[PBEsol on r2SCAN geometries] additional vanadium atom in the amorphous Cu50Zr50 matrix, relaxed from the largest voids, site-averaged (remark: the same calculation in r2SCAN missed its lab check; a learned potential made the glass; single hops understate the barrier to diffusion): barrier of the easiest single hop = 0.65 eV
[HSE06 ΔSCF] SiO2 on Si0.75Ge0.25(001) strained to Si, Si atom (bonded to 3 Si at 2.32 to 2.36 Å and 1 Ge at 2.41 Å; 3.8 Å from the defect's centre; 7.7 Å into the Si0.75Ge0.25 from the interface) at a Ge vacancy (charge -2; 7.7 Å into the Si0.75Ge0.25 from the interface) in a stack (remark: atoms' shifts narrowly missed their lab check; one small model of the interface; the alloy is an ordered stand-in; the frozen core made Si's shifts 12% too large in test molecules): core-level Si 2p binding-energy shift (relative to the same atom without the defect) = -0.79 eV